{"formula": "N_O in low-density a-InGaZnO4 (5.24 g/cm³)", "case": "at the oxygen site bound to zinc at 2.02 and 2.04 Å and to indium at 2.22 and 2.23 Å prior to defect formation", "xc": "HSE06 (relaxed in HSE06)", "remark": "a learned potential made the glass; not checked against measurements, and a related check on crystals missed; one site in one model; includes a lasting rearrangement of the glass", "(+/0) CTL below the CBM [eV]": 0.95, "(+/-) CTL above the VBM [eV]": 1.60, "(+/0) CTL above the VBM [eV]": 1.77}